Simulation summary

bcc neodymium (space group Im-3m) was studied in DFT-r2SCAN (remark: elastically unstable), where its crystal density equals 6.68 g cm⁻³. Experiment gives it a density of 6.8 g/cm³ (β, cubic, high-temperature phase).